Simulation summary

Compound; Symmetry; System; Theory; Remark; Result
WMo2; P-3m1; [0001] axis strained uniaxially by +3%; EAM (force field); -; "energy relative to the unstrained cell 13.47 meV/atom; uniaxial stress, positive in tension 8.878 GPa"
O1-NiO2; P-3m1; -1% biaxial strain in the (0001) plane; PET-MAD-S 1.6+D3(BJ) (machine-learned potential); -; "energy relative to the unstrained cell 2.604 meV/atom; mean in-plane stress, positive in tension -4.353 GPa"
PtNi3Si4; Pmc21; +3% equibiaxial strain in (001); PET-MAD-S 1.6 (machine-learned potential); -; "energy relative to the unstrained cell 14.27 meV/atom; mean in-plane stress, positive in tension 5.706 GPa"
OsRuB4; Pmm2; +2% equibiaxial strain in (001); MACE-MPA-0 (machine-learned potential); -; "energy relative to the unstrained cell 11.81 meV/atom; mean in-plane stress, positive in tension 9.953 GPa"
MgZnO2; R-3m; [0001] axis strained uniaxially by -1.2%; rigid-ion Morse (force field); -; "energy relative to the unstrained cell 1.178 meV/atom; uniaxial stress, positive in tension -3.360 GPa"
MgCdGeSiO6; R3; +1.5% equibiaxial strain in (0001); PET-MAD-S 1.6 (machine-learned potential); -; "energy relative to the unstrained cell 6.595 meV/atom; mean in-plane stress, positive in tension 6.920 GPa"
Ti10CuSn6; P-31m; +4.5% shear strain between [1-100] and [11-20]; PET-OMAD-S (machine-learned potential); -; "energy relative to the unstrained cell 6.394 meV/atom; shear stress 2.560 GPa"
SiO2; P6522; [0001] axis strained uniaxially by +0.75%; PBE; -; "energy relative to the unstrained cell 0.280 meV/atom; uniaxial stress, positive in tension 0.657 GPa"
Pb6O; P-31c; -1% equibiaxial strain in (0001); PBEsol; doubtful; energy relative to the unstrained cell 0.875 meV/atom
ScSbSeTe2; -; sheet, +2% biaxial strain in its plane; SevenNet-0 (machine-learned potential); -; "energy relative to the unstrained cell 4.197 meV/atom; mean in-plane stress, positive in tension 1.079 N/m"
In5Ga3Se5S3; Pm; +3% biaxial strain in the (001) plane; SevenNet-0+D3(BJ) (machine-learned potential); -; "energy relative to the unstrained cell 13.19 meV/atom; mean in-plane stress, positive in tension 2.464 GPa"
AgInCl4; C2/m; +1.5% biaxial strain in the (100) plane; LDA; -; "energy relative to the unstrained cell 2.138 meV/atom; mean in-plane stress, positive in tension 0.971 GPa"
NiO; -; isolated sheet, +1% equibiaxial in-plane strain; PET-OMat-S (machine-learned potential); -; "energy relative to the unstrained cell 3.348 meV/atom; mean in-plane stress, positive in tension 1.385 N/m"
Ga4P2SbAs; Cm; (001) in-plane biaxial strain of +2.4%, no out-of-plane cell relaxation; PBEsol; -; "energy relative to the unstrained cell 12.04 meV/atom; mean in-plane stress, positive in tension 3.513 GPa"
CsKGe2Br6; Pm; -1% uniaxial strain along [100]; r²SCAN+D3(BJ); -; "energy relative to the unstrained cell 0.261 meV/atom; uniaxial stress, positive in tension -0.218 GPa"
B2NP; P3m1; -1% uniaxial strain along [1-100]; MACE-MPA-0 (machine-learned potential); -; "energy relative to the unstrained cell 0.619 meV/atom; uniaxial stress, positive in tension -2.225 GPa"